Within r²SCAN, ScGaAs2 (Pmc21) (remark: without LO-TO splitting) is found to have a maximum zone-center phonon frequency (no LO-TO splitting) of 283 cm^-1.
Be2VN3 (Cmc21) was studied in evGW0, where its computed band gap equals 3.27 eV.
Within r²SCAN+rVV10, NiPSe (Pbcn) is found to have a crystal density of 5.46 g/cm^3, a formation energy with respect to competing phases of 46 meV per atom and a cohesive energy per atom of 4.07 eV per atom.
α-HgS (P3121) was studied in r²SCAN, where its shear modulus equals 11 GPa and its Young modulus equals 28 GPa.
In experiments on LaTa3O9 (perovskite), the band gap is 3.87 eV. Within HSE, LaTa3O9 (Pnma) is found to have a computed band gap of 4.35 eV.
Within GGA-PBEsol, Rb3Cu5Se5 (C2221) is found to have a shear modulus of 12 GPa and a Young modulus of 31 GPa.
Sb2TeSe2 (Pnma) (temperature: 600, bands: hse06, carriers: electrons, doping: 19) was studied in AMSET without the carriers' screening of phonons (r²SCAN's bands fitted to HSE06's, with spin-orbit coupling), where its electron mobility at 600 K (AMSET) equals 18 cm²/Vs, its electron mobility μe at 600 K along the second-highest-mobility axis (AMSET) equals 15 cm²/Vs, its fraction of electron scattering due to polar phonons in the pure crystal at 600 K equals 90 %, its intrinsic electron–polar-phonon scattering rate at 600 K equals 190.3 per ps, its AMSET-calculated mobility at 600 K for an electron concentration of 10¹⁹ cm⁻³ equals 18 cm²/Vs and its electrical conductivity σ calculated with AMSET for 10¹⁹ cm⁻³ electron doping at 600 K equals 28 S/cm.
Cu2Zn3(AsO4)3 (C2/c) (temperature: 300) was studied in Boltzmann equation in r²SCAN+U (remark: without scattering by spins), where its average lattice thermal conductivity at room temperature from the Boltzmann transport equation with r2SCAN+U equals 2.22 W/mK, its smallest principal value of the lattice thermal conductivity tensor at room temperature from the Boltzmann transport equation with r²SCAN+U equals 1.72 W/mK and its r2SCAN+U Boltzmann-transport phonon thermal conductivity anisotropy factor (highest/lowest direction) at room temperature equals 1.71.
Mo2SiTeSe5 (P2) was studied in r²SCAN+rVV10, where its computed Kane energy at the minimum direct band gap equals 1.64 eV.
BAsO3 (P212121) was studied in HSE06+D3, where its formation energy from the elements equals -1.81 eV per atom.
Within r²SCAN, from the optical spectrum, KSr3Ta4O12 (Im-3) is found to have a plasma frequency of the conduction electrons of 4.49 eV.
Within r²SCAN, ordered Sr2Hg0.5Cd0.5Sn (R-3m) is found to have a bulk modulus of 32 GPa.
pyrite-type zinc diselenide (Pa-3) was studied in r²SCAN, where its bulk modulus equals 66 GPa.
NaCl-type tin arsenide was studied in r²SCAN, where its formation energy from the elements equals -0.05 eV per atom.
the ordered TiGe0.25Si0.75 (014) surface (P21/m) was studied in r²SCAN, where its workfunction equals 4.41 eV.
Within HSE, Mn2Sb2S5 (C2/m) is found to have a computed minimum direct band gap of 0.87 eV.
Within r²SCAN, the CdIn2Sn (111) surface (P4/mmm) (remark: perhaps lowered by a distortion) is found to have a surface energy γ of 0.31 J/m^2.
Measurements on B2O3 (phase not stated) find a mean surface energy of 0.096 J/m² (solid). The (10-1) surface of B2O3 (Cc) was studied in r²SCAN, where its surface energy γ equals 0.61 J/m^2.
TaO(AsO4) (C2) was studied in r²SCAN, where its crystal density equals 6.44 g/cm^3, its formation energy with respect to competing phases equals 26 meV per atom and its cohesive energy per atom equals 5.78 eV per atom.
LiHf2ZrN4 (P4/mmm) was studied in r²SCAN, from the Fermi surface, where its average unscreened plasma frequency equals 5.22 eV.
Within r²SCAN, Co2Be9B (R3m) is found to have an α²F-weighted log-average phonon energy from r2SCAN of 43.8 meV and a r2SCAN-calculated λ × mean-squared phonon energy of 739 meV².
Within r²SCAN, LiInSb4 (Pnma) is found to have a net magnetic moment μ of 0.00 Bohr magnetons per atom.
Within MPB, on r²SCAN with the gap of HSE06, Ba2CaO3 (P-3m1) is found to have a minimum center-to-center spacing of two waveguides at a wavelength of 532 nm of 1038 nm.
the CaPb5 (0001) surface (P-3m1) was studied in r²SCAN, where its surface energy γ equals 0.37 J/m^2.